First-principles data

Formula & Case & Method & Remark & Result \\
\hline
clean Ge(001) 2×1 & reaction Si3H8(g) → SiH(SiH3)2* + H* (dissociative adsorption; SiH(SiH3)2 goes to the Sn atom and H to the Ge atom) at the two atoms of one dimer (bare Ge and bare Sn), periodic surface cell, 2.56 nm² & r²SCAN+rVV10 & - & change in the pre-reaction adsorption energy on including ZPE 0.00 eV \\
CuCl (110) surface & ligand transfer Cl* + Zn(C2H5)2 → C2H5* + ZnCl(C2H5), which hands C2H5 to a top Cu atom (originally bonded to 3 Cl), 1.60 nm^2 surface supercell & r²SCAN+rVV10 & the whole slab distorted, so it may not be the real surface & ZPE contribution to the adsorption energy of the unreacted adsorbed state 0.01 eV \\
β-Si3N4(0001) with 6.0 OH and 6.0 NH per nm² & etch step (*N)2(*NH)Si(OH) + HF(g) → (*N)2(*NH)SiF + H2O(g) (HF replacing OH), 1.50 nm² cell & r²SCAN+rVV10 & the surface is metastable, as it has a lower form & ZPE(adsorbed reactant state) − ZPE(separated reactants) 0.08 eV; ZPE correction to the reaction energy (separated reactants → separated products) 0.00 eV \\
Cl/Ge(001)-(2×1), Cl-covered everywhere but the reaction site & reaction GeCl2(g) → GeCl2* (addition to dangling bonds; the Ge atom bridges the two sites) at the two atoms of one dimer (bare Ge and bare Ge), periodic surface cell, 2.56 nm² & r²SCAN+rVV10 & one of the step's bonds has already formed & change in the pre-reaction adsorption energy on including ZPE 0.03 eV \\
bare InAs(110) & etch step PF3(g) → F (on 1 In) + PF2 (on 1 As) (PF3 breaking its P-F bond), 1.57 nm² cell & r²SCAN+rVV10 & - & ZPE(adsorbed reactant state) − ZPE(separated reactants) 0.03 eV; ZPE correction to ΔE$_{rxn}$ (product relative to separated reactants) -0.01 eV \\
silicon (100) surface in the 2×1 reconstruction with one hydrogen atom at each end of every dimer & etch step (*Si)2(*SiH)Si• + CCl4(g) → (*Si)2(*SiH)SiCl + CCl3(g) (the dangling bond taking Cl from CCl4), supercell cross-section 1.18 nm² & r²SCAN+rVV10 & - & ZPE(adsorbed reactant state) − ZPE(separated reactants) 0.01 eV; ZPE correction to the reaction energy (separated reactants → separated products) -0.01 eV \\
hydroxylated anatase TiO2(001), with 4.7 terminal OH per nm² & reaction OH* + AcOH → OAc* + H2O (surface group's replacement), 1.28 nm² cell & r²SCAN+rVV10 & - & change in the pre-reaction adsorption energy on including ZPE 0.04 eV; ZPE correction to the reaction energy, separated reactants → separated products -0.05 eV \\
hydroxylated monoclinic HfO$_{2}$($\bar{1}$11) with 2.3 terminal and 2.3 bridging OH/nm² & reaction CoCp(CO)2 → Co(C5H5)(CO)* + CO (neutral ligand's displacement), periodic surface cell, 1.31 nm² & r²SCAN+rVV10 & - & change in the pre-reaction adsorption energy on including ZPE 0.04 eV; ZPE correction to the reaction energy, separated reactants → separated products -0.06 eV \\
hydroxylated (111) surface of bixbyite-type In$_{2}$O$_{3}$, bearing 3.4 bridging OH groups per square nanometre & reaction O-H* + SnMe(NMe2)3 → O-SnMe(NMe2)2* + HNMe2 (first ligand exchange), periodic surface cell, 1.78 nm² & r²SCAN+rVV10 & - & change in the pre-reaction adsorption energy on including ZPE -0.02 eV; ZPE correction to the reaction energy, separated reactants → separated products 0.05 eV \\
α-cristobalite SiO$_{2}$(101) slab with 4.9 single Si–OH groups per square nanometer of surface & reaction O-Ta(NMe2)4* + NH2 → O-Ta(NMe2)3(NMeCH2)* + NH3 (hydrogen abstraction by a radical; following O-H* + Ta(NMe2)5 → O-Ta(NMe2)4* + HNMe2; the grafted Ta is bonded to one O of the surface), slab area 1.63 nm² per cell & r²SCAN+rVV10 & no other adsorption site was searched & vibrational zero-point contribution to the adsorption energy ΔE$_{ads}$ in the pre-reaction complex 0.03 eV \\
hydroxylated (0001) surface of hexagonal La$_{2}$O$_{3}$ with 10.0 OH groups per nm² & reaction O-H* + TiCl4 → O-TiCl3* + HCl (first ligand exchange), periodic surface cell, 1.20 nm² & r²SCAN+rVV10 & other bonds change too & change in the pre-reaction adsorption energy on including ZPE 0.02 eV \\
TiN(100) clean surface & reaction Zr(NMe2)4 → Zr(NMe2)3* + NMe2* (dissociative adsorption), periodic surface cell, 1.16 nm² & r²SCAN+rVV10 & its electronic state is in doubt & change in the pre-reaction adsorption energy on including ZPE 0.04 eV; ZPE(product) − ZPE(separated reactants) -0.01 eV \\
clean bixbyite Sc$_{2}$O$_{3}$(111) & ligand transfer O* + CCl4 → O-CCl3* + Cl*, which hands Cl to a top Sc atom (originally bonded to 5 O), 1.67 nm^2 surface supercell & r²SCAN+rVV10 & - & ZPE contribution to the adsorption energy of the unreacted adsorbed state 0.02 eV \\
clean Ni(100) & etch step NF3(g) → 2 F (each on 2 Ni) + NF (on 4 Ni) (NF3 breaking its N-F bond), 0.96 nm^2 surface supercell & r²SCAN+rVV10 & - & ZPE contribution to the adsorption energy of the unreacted adsorbed state -0.02 eV; ZPVE correction to ΔE$_{rxn}$ (product relative to separated reactants) -0.04 eV \\
hydroxylated rutile SnO$_{2}$(110) with terminal OH at 4.7 nm⁻² and bridging OH at 4.7 nm⁻² & reaction O-H* + Sn(hmds)2 → O-Sn(hmds)* + SiMe3(NHSiMe3) (first ligand exchange; hmds = bis(trimethylsilyl)amido), periodic surface cell, 1.29 nm² & r²SCAN+rVV10 & sensitive to the slab's thickness & change in the pre-reaction adsorption energy on including ZPE -0.01 eV \\